DFT results

rev-vdW-DF2 on r2SCAN+rVV10 geometries gives one Xe atom in GeS₂ in the amorphous state (remark: not checked against measurements; a learned potential made the glass) a binding energy at the deepest site in the host (free gas as zero, negative if bound, median across 5 cells) of -0.15 eV.
DD-PBE0 on HSE06 geometries predicts that the Sn(Si)–Crᵢ pair in c-Si (charge +1, spin 5/2, about C2v symmetry, nucleus: Si with 4 Si at 2.34 to 2.36 Å, 4.54 Å from the atom with the most spin, mean of 4 alike) has an integrated spin magnetization in the atom's Voronoi volume of 0.011 electrons.
LAK ΔSCF on r2SCAN geometries predicts that a Zn atom (neighbours O at 1.98, 2.03, 2.13 and 2.39 Å; H at 1.69 Å; nearest metal Zn at 2.84 Å; 1.69 Å from the defect) at interstitial H (charge -1; as H on metal; nearest metals Zn at 1.7 Å, Zn at 1.9 Å, Zn at 2.0 Å, Zn at 3.1 Å and Zn at 3.4 Å) in amorphous indium gallium zinc oxide with an atomic ratio of In:Ga:Zn = 1:3:6 (remark: not checked against measurements; a learned potential made the glass; usually not the lowest form at this charge; includes a lasting rearrangement of the glass; without the cell's charged background, about 0.2 eV higher per unit of positive charge) has a Zn 2p XPS binding energy shift vs. the mean over Zn atoms in the defect-free film of 0.39 eV.
ωB97M-V//ωB97X-D3(BJ) predicts that the reaction of TiCl₃F with HCl to form TiCl₄ and HF in the gas phase (remark: this method missed its lab check on activation energies) has an activation enthalpy ΔH‡ at 298 K for the singlet pathway from isolated reactants of 60.3 kJ mol⁻¹.
r2SCAN on HSE06 geometries predicts that O on P's site next to Te on P's site in zinc-blende GaP (space group F-43m) (charge +1, spin 1/2, about C1 symmetry, nucleus: Te with 4 Ga at 2.63 to 2.67 Å, part of the defect, 4.43 Å from the atom with the most spin) (remark: this charge is never the stable one) has an integrated spin magnetization in the atom's Voronoi volume of 0.009 electrons.
HSE06 ΔSCF on r2SCAN geometries predicts that an O atom (neighbours Ga at 1.80 Å (which has 4 O), Ga at 1.83 Å (4 O); 2.9 Å from the defect) at an O vacancy holding two H (charge 0; as two H on metals; the missing O was bonded to 3 Ga; nearest metals Ga at 1.7 Å, Ga at 2.1 Å, Ga at 2.9 Å, Ga at 3.2 Å and Ga at 3.5 Å) in Ga₂O₃ in the amorphous state (remark: not checked against measurements; a learned potential made the glass) has an O 1s XPS binding energy shift vs. the mean over O atoms in the defect-free film of -0.91 eV.
DFT-PBEsol gives polar orthorhombic (Pca21) Hf0.5Zr0.5O2 with Se on 1.56% of the anion sites (stress-free, one quasi-random Hf16Zr16O63Se cell, uniform polarization reversal with the polar and spacer layers swapping roles) (remark: the same calculation in r2SCAN+rVV10 missed its lab check; another path to the same state is lower; real films switch at far lower fields) a homogeneous-switching coercive field from the path's steepest slope, forward of 15.3 MV/cm and an intrinsic E_c from the steepest slope of the path (backward) of 10.2 MV/cm.
LAK ΔSCF on r2SCAN geometries gives an In atom (with a share of the trapped electrons; neighbours O at 2.07, 2.12 and 2.13 Å; nearest metal In at 2.86 Å; 1.89 Å from the defect) at an O vacancy (charge 0; the missing O was bonded to 2 In and 2 Zn; nearest metals In at 1.9 Å, In at 1.9 Å, Zn at 2.2 Å, Zn at 2.3 Å and Ga at 3.4 Å) in InGaZnO₄ (amorphous, quench rate = 3 K/ps) (remark: not checked against measurements; a learned potential made the glass) an In 3d XPS binding energy shift vs. the mean over In atoms in the defect-free film of -0.08 eV.